With G0W0 from r²SCAN, before the exciton, we obtain for Hf5O24Sn7 [P1, triclinic] a calculated band gap by G0W0, before the exciton of 5.25 eV. Calculations on PbMg31Zn8O40 [I4/m] with G0W0 from r²SCAN, before the exciton yield a calculated band gap by G0W0, before the exciton of 4.14 eV. With G0W0 from r²SCAN, before the exciton, we obtain for C13Fe4O12S4 [P-1, triclinic] a calculated band gap by G0W0, before the exciton of 4.22 eV.